Computed values

- benzene adsorbed on Si(100)-(2×1), with one H on each dimer atom, molecular adsorption, coverage 0.85 nm⁻²: r²SCAN+rVV10 (remark: not checked against measurements) E_ad (negative values indicate attraction to the surface) -0.27 eV
- pristine GaN (10-10) facet, surface Ga atom (bonded to 3 N, and to O of the adsorbate; level with the adsorbate-free surface's top heavy atom) beside intact adsorbed acetic acid, adsorption density 1.01 nm⁻²: r²SCAN on r²SCAN+rVV10 geometries (remark: at best metastable, as a reacted form is lower) ground-state q_Bader(Ga) 1.68 e, Bader atomic charge q(Ga) in the core-hole final state, hole charge counted 2.00 e